Computed values

compound; symmetry; case; functional; Seebeck coefficient at 900 K (doping 1e+18 per cm³) [μV/K]; Seebeck coefficient at 900 K (doping 1e+19 per cm³) [μV/K]; Seebeck coefficient at 900 K (doping 1e+20 per cm³) [μV/K]; Seebeck coefficient at 900 K (doping 1e+21 per cm³) [μV/K]
CaZnO2; Pnma; p-type carriers; r²SCAN + spin-orbit coupling; 808; 609; 411; 214
NaBH4; P42/nmc; holes; r²SCAN + spin-orbit coupling; 842; 644; 446; 254
InVO4; Cmcm; electrons; r²SCAN + spin-orbit coupling; -814; -616; -418; -225
Mg2HfTiN4; P2/m; electrons; HSE06 + spin-orbit coupling; -651; -453; -262; -106